First-principles data

BEEF-vdW gives Cu3 Ga2 Pd3 in Pmmm an average volume per atom of 14 A^3/atom.
r2SCAN meta-GGA gives Nb3MoN4 in P-6m2 (+1% biaxial strain in the (0001) plane) an average volume per atom of 11 A^3/atom.